{"compound": "YCu", "space_group": "P63/mmc", "method": "DFT-PBEsol", "lowest q = 0 optical phonon frequency ν_opt (minus sign if imaginary) [cm^-1]": 33.06}